Computed values

Compound; Symmetry; Method; States at the Fermi level [per eV per atom]
Ca2Pd5Ge2; P4/mmm, no. 123; r2SCAN; 0.50
VWNi6; Pmm2; r2SCAN; 0.66